DFT results

gadolinium scandate (GdScO$_{3}$) (Pnma), +2% uniaxial strain along [100]
functional: SevenNet-l3i5 (machine-learned potential)
energy relative to the unstrained cell: 3.332 meV/atom
uniaxial stress, positive in tension: 4.187 GPa

GaZr$_{3}$ (P6$_{3}$/mmc)
functional: PBEsol
remark: without LO-TO splitting
highest zone-center phonon: 227 cm-1

Nb$_{2}$V (P$\bar{3}$m1)
functional: PBEsol
volume: 16.1 Å³/atom

InIrPdSc (I$\bar{4}$m2)
functional: optB88-vdW
density of states within about 0.2 eV of the Fermi level: 0.442 states/eV per atom
mean Fermi velocity: 5.361 10⁵ m/s

RuCuAl4 (P3m1)
functional: PBEsol
resistivity times mean free path, ρλ (in the basal plane): 8.493 10⁻¹⁶ Ω m²
resistivity times mean free path, ρλ (along c): 12.67 10⁻¹⁶ Ω m²
Poisson's ratio (Hill average): 0.266
longitudinal speed of sound in a polycrystal: 6.256 km/s
transverse speed of sound in a polycrystal: 3.534 km/s
elastic Debye temperature: 478.4 K

CuGe$_{2}$PdSr (I$\bar{4}$m2), at 8 GPa
functional: PET-OMAD-S (machine-learned potential)
lowest optical phonon at the zone centre (negative if imaginary): 70.52 cm⁻¹

AgGa$_{2}$Nb (P4/mmm)
functional: HSE06
calculated band gap: 0.00 eV

Pb7Ge4Si (P3m1)
functional: PBEsol
formation energy: 0.36 eV/atom

ordered IrGa$_{0.75}$Al$_{0.25}$ (P4/mmm)
functional: PET-OMat-S (machine-learned potential)
remark: without LO-TO splitting
highest zone-center phonon: 348 cm-1

Cd$_{2}$Rb$_{2}$S$_{4}$Sr (C2/m), +2% biaxial strain in the (001) plane, other dimensions held
functional: r2SCAN
calculated smallest direct gap: 2.109 eV

Cl$_{6}$RbRe (R$\bar{3}$), +1% biaxial strain in the (10-10) plane
functional: PBEsol
density of states within about 0.2 eV of the Fermi level: 0.572 states/eV per atom
spin polarisation near the Fermi level: 99.98 %
largest spin moment on one atom: 1.252 μB
energy relative to the unstrained cell: 0.347 meV/atom
mean in-plane stress, positive in tension: 0.194 GPa

Cd4SnTe5 (I4/mmm)
functional: r2SCAN
density of states within about 0.2 eV of the Fermi level: 0.228 states/eV per atom

NaKSeO4 (I-4)
functional: SevenNet-0 (machine-learned potential)
formation energy: -1.39 eV/atom

Au$_{10}$CrMo (C2/m)
functional: rev-vdW-DF2
magnetic moment: 0.37 μB/atom

ordered Ca$_{2}$Mg$_{0.5}$Zn$_{0.5}$O$_{3}$ (C2/m)
functional: rigid-ion Morse (force field)
transverse speed of sound in a polycrystal: 3.880 km/s
elastic Debye temperature: 561.6 K

BZO (BaZrO$_{3}$) (I4/mcm), +4.5% shear strain between [110] and [001]
functional: PBEsol
lowest optical phonon at the zone centre (negative if imaginary): 43.26 cm⁻¹
mean electronic relative permittivity: 4.957
long-wavelength refractive index (mean over directions): 2.227
lab value: unstrained BaZrO3 (Pm-3m): electronic permittivity = 4

AuCs$_{2}$CuO$_{4}$ (Amm2)
functional: HSE06
remark: doubtful: two programs disagree under PBEsol
lattice constant a: 5.740 Å
lattice constant b: 5.331 Å

BeCd$_{4}$SeTe$_{4}$ (Imm2)
functional: HSE06
calculated band gap: 1.62 eV

corundum-type gallium(III) oxide, +3% biaxial strain in the (10-10) plane, other dimensions held
functional: PET-OMAD-S (machine-learned potential)
energy relative to the unstrained cell: 24.20 meV/atom
mean in-plane stress, positive in tension: 12.34 GPa

Ir$_{2}$Mn (Cmmm)
functional: r2SCAN
lowest optical phonon at the zone centre (negative if imaginary): 97.74 cm⁻¹

CuNiTe (F$\bar{4}$3m), -2% biaxial strain in the (001) plane
functional: r2SCAN
remark: without LO-TO splitting
highest zone-center phonon: 224 cm-1

niobium disulphide (NbS$_{2}$) (P6$_{3}$/mmc)
functional: HSE06+D3(BJ)
volume: 17.6 Å³/atom

Sn2PbSiO8 (Imm2)
functional: HSE06
electron effective mass: 0.22 m_e

ordered Na$_{0.5}$Li$_{0.5}$TaS$_{2}$ (P$\bar{3}$m1), -1.5% biaxial strain in the (0001) plane
functional: mBEEF
energy relative to the unstrained cell: 4.516 meV/atom
mean in-plane stress, positive in tension: -3.820 GPa